Computed values

## Co2Ni2Pt5 (C2/m)
r2SCAN meta-GGA results
density of states at the Fermi energy including spin-orbit interaction: 0.84 per eV per atom
cohesive energy including spin-orbit coupling: 5.00 eV/atom

## Sc₂MgAu₃ (No. 123)
r2SCAN meta-GGA results
reflectance at 450 nm: 40 %
reflectance at 550 nm: 54 %
reflectance at 633 nm: 63 %
reflectance at 650 nm: 64 %

## C₁₂H₁₆N₂O (No. 2)
HSE06 hybrid DFT results
calculated bandgap: 3.75 eV

## Ca₂AgSn₅ (No. 121)
r2SCAN meta-GGA results
reflectance at 450 nm: 71 %
reflectance at 550 nm: 73 %
reflectance at 633 nm: 73 %
reflectance at 650 nm: 73 %

## TlBiHgF6 (P-31c)
r2SCAN meta-GGA results
electron occupation of the 6p subshell per bismuth atom: 1.0
centroid of the occupied Bi 6p PDOS (E_VBM = 0): -4.22 eV
electron occupation of the 5d subshell per mercury atom: 9.9
centroid of the occupied Hg 5d PDOS (E_VBM = 0): -4.60 eV
electron occupation of the 2p subshell per fluorine atom: 5.6
centroid of the occupied F 2p PDOS (E_VBM = 0): -3.14 eV

## K₂Zn₂TeO₆ (No. 12)
r2SCAN meta-GGA results
Zn quadrupolar coupling constant C_Q (absolute value): 10.9 MHz
highest zero-field quadrupole resonance frequency of the Zn nuclei: 3.19 MHz
EFG tensor eigenvalue V_zz for Te: 2.76 ×10²¹ V/m²
asymmetry parameter η of the Te EFG tensor: 0.61

## NaNpVCl₆ (No. 163)
r2SCAN+U results
magnetic moment on the neptunium atom: 3.71 μ_B
magnetic moment on the vanadium atom: 2.50 μ_B

## Y₄InAsTe₂ (No. 10)
r2SCAN+rVV10 results
Im ε_inter at ħω = 0.5 eV: 25
Im ε_inter at ħω = 0.75 eV: 27
Im ε_inter at ħω = 1 eV: 18
Im ε_inter at ħω = 1.25 eV: 13
Im ε_inter at ħω = 1.5 eV: 10
Im ε_inter at ħω = 2 eV: 8.4

## SrPaF₆ (No. 225)
r2SCAN meta-GGA results
electron occupation of the 6d subshell per protactinium atom: 1.1
centroid of the occupied Pa 6d PDOS (E_VBM = 0): -7.16 eV
electron occupation of the 5f subshell per protactinium atom: 1.7
centroid of the occupied Pa 5f PDOS (E_VBM = 0): -2.58 eV
electron occupation of the 2p subshell per fluorine atom: 5.5
centroid of the occupied F 2p PDOS (E_VBM = 0): -6.51 eV

## Ti₃Co₄In (No. 166)
r2SCAN meta-GGA results
small-sphere absorption in water over the 400–700 nm range: 8.1 μm²/μm³
small-sphere absorption in water over the 700–1350 nm range: 3.2 μm²/μm³

## Zr₄AuN₂ (No. 63)
r2SCAN meta-GGA results
Im ε_inter at ħω = 0.5 eV: 53
Im ε_inter at ħω = 0.75 eV: 44
Im ε_inter at ħω = 1 eV: 40
Im ε_inter at ħω = 1.25 eV: 24
Im ε_inter at ħω = 1.5 eV: 22
Im ε_inter at ħω = 2 eV: 17

## zirconium monogermanide (No. 225)
r2SCAN meta-GGA results
Zr-4d N(E_F) per eV per Zr atom: 0.22
Ge-4s N(E_F) per eV per Ge atom: 0.001
Ge-4p N(E_F) per eV per Ge atom: 0.17

## CaCo(SO4)2 (C2/m)
r2SCAN+U results
elastic constant C11: 90.2 GPa
elastic constant C12: 36.9 GPa
elastic constant C13: 29.5 GPa
elastic constant C22: 169 GPa
elastic constant C23: 67.2 GPa
elastic constant C33: 102 GPa

## Ba2FeUO6 (Fm-3m)
r2SCAN+U results
μ_0M_s: 0.48 T

## Ba₂Al₂Sb₃ (No. 12)
r2SCAN+rVV10 results
mean atomic volume: 33.1 Å³ per atom

## Rb₂CoNp₃O₁₂ (No. 166)
r2SCAN shifted to the HSE06 gap results
zero-frequency electronic refractive index: 2.14
clamped-ion dielectric permittivity ε(∞): 4.56
refractive index at 589 nm: 2.23
optical anisotropy Δn in the long-wavelength limit: 0.078
refractive-index anisotropy at 589 nm: 0.085
absorption threshold for vertical transitions at α = 1 μm⁻¹: 2.76 eV